First-principles data

Crystal	Space group	System	Functional	Remark	Result
Hf2Ta2V3C7	#166	Zr_Hf center, with 25% zirconium	r2SCAN	-	density of states N(E) averaged over approximately E_F ± 0.4 eV 0.423 states/eV per atom
AgCuSnTe3	#11	-	PBEsol	-	density of states N(E) averaged over approximately E_F ± 0.4 eV 0.450 states/eV per atom; G_Hill 18.55 GPa; VRH-averaged elastic modulus E 49.89 GPa; ν_VRH 0.345; longitudinal sound speed in the polycrystalline material 3.266 km/s; transverse elastic wave velocity in the polycrystal 1.589 km/s
Cs4Mg2SnSi	#38	-	PBEsol	-	longitudinal sound speed in the polycrystalline material 2.359 km/s; transverse elastic wave velocity in the polycrystal 1.245 km/s; Debye temperature (elastic) 118.4 K
LaMn4Se8	#166	V_Se (q = 0) center (site 1 of 2), 26-atom host supercell	PBEsol	-	average outward movement of the atoms coordinating the defect site 0.464 angstrom; maximum change in position of a host atom 0.513 angstrom
Cr2NbMoN4	#156	-	MACE-MPA-0 (machine-learned potential)	-	C44 122.9 GPa; ν_VRH 0.312; longitudinal sound speed in the polycrystalline material 8.329 km/s; transverse elastic wave velocity in the polycrystal 4.357 km/s; Debye temperature (elastic) 685.0 K
CoPtNi6	P-6m2	neutral H interstitial, 24-atom cell	PBEsol	-	density of states N(E) averaged over approximately E_F ± 0.4 eV 1.437 states/eV per atom; near-E_F spin polarization -64.20 %; total spin moment m_s of the cell 17.45 μ_B; largest atomic spin magnetic moment 1.895 μ_B
γ-MnO2(001) surface	#12	d_slab = 15.0 Å	r2SCAN	not the ground state	largest atomic spin magnetic moment 2.684 μ_B
Co4NiCu2	#12	-	PBEsol	-	density of states N(E) averaged over approximately E_F ± 0.4 eV 0.979 states/eV per atom; near-E_F spin polarization -63.02 %; largest atomic spin magnetic moment 1.630 μ_B; excess enthalpy over a mechanical mixture of C2/m Co5Cu2 and C2/m Ni5Cu2 4.432 meV per atom
Hf4TaN4	#87	-	MACE-MPA-0 (machine-learned potential)	-	G_Hill 109.5 GPa; VRH-averaged elastic modulus E 285.5 GPa; C11 370.4 GPa; C12 199.4 GPa; C13 147.0 GPa; C33 456.5 GPa
MnFe4	Fmmm	(010) surface, 7.8 Å film	PBEsol	doubtful	total magnetic moment per atom 1.77 Bohr magnetons per atom
trigonal Na3InCl6(0001) surface	-	d_slab = 12.4 Å	HSE06	-	electron affinity χ 3.87 eV
Y2RuCo(110) surface	#225	d_slab = 11.8 Å	r2SCAN	-	total magnetic moment per atom 0.36 Bohr magnetons per atom
ZrOsAs	#157	V_As (q = 0) center (next to 3 Os and 6 Zr), 27-atom host supercell	MS-PBEl	-	density of states N(E) averaged over approximately E_F ± 0.4 eV 0.411 states/eV per atom
Rb2KTcO4(100) surface	#82	d_slab = 15.8 Å	r2SCAN	-	E_vac − E_VBM 2.92 eV
Ca2AlGeAs	#2	V_Ca (q = 0) center (8-fold site), 30-atom host supercell, chemical potentials taken from the elemental phases	r2SCAN	-	formation energy 3.37 eV
Sc2Ir5P2	P4/mmm	-	PBEsol	-	density of states N(E) averaged over approximately E_F ± 0.4 eV 0.369 states/eV per atom
AgIn2Te3I	#1	V_Te (q = 0) center (next to 3 In), 28-atom host supercell, chemical potentials taken from the elemental phases	MACE-MPA-0 (machine-learned potential)	-	formation energy 1.69 eV
HfNb2WN2	#99	V_Hf (q = 0) center, 24-atom host supercell	PBEsol	-	density of states N(E) averaged over approximately E_F ± 0.4 eV 0.619 states/eV per atom
Ta6Mo5Co(001) surface	#71	d_slab = 20.2 Å	optPBE-vdW	-	density of states N(E) averaged over approximately E_F ± 0.2 eV 0.755 states/eV per atom
MgYCuP2	#156	-	HSE06	-	computed bandgap 0.89 eV
Ca2ZnNAs	#123	Sb_As center, substitution level 1/6	HSE06	-	ΔE_sub 0.38 eV
Ti2TaSi2(100) surface	#127	d_slab = 10.0 Å	MS1	-	work function Φ 4.05 eV
La7RuPt4	Cm	Ni substituting for Pt (site 4 of 4), 1 in 12	MACE-MPA-0 (machine-learned potential)	-	ΔE_sub 1.84 eV
CaPd4In2Sn	#166	Ca_In (q = 0) center, 32-atom host supercell	r2SCAN	-	average outward movement of the atoms coordinating the defect site 0.051 angstrom; maximum change in position of a host atom 0.163 angstrom